DFT results

r2SCAN predicts that a germanium dangling bond with two Si back-bonds and one Ge back-bond near the SiO$_{2}$/Si$_{0.25}$Ge$_{0.75}$(001) interface, Si$_{0.25}$Ge$_{0.75}$ relaxed (1.4 Å into the Si0.25Ge0.75 from interface 1, total charge 0, reaction: Ge• + HF → Ge-F + H) (remark: one path at one site in one model; the released atom ends up bonded, not free; not checked against measurements) has a forward barrier of 1.63 eV, a reverse barrier of 1.32 eV and a reaction energy (final less initial state) of 0.31 eV.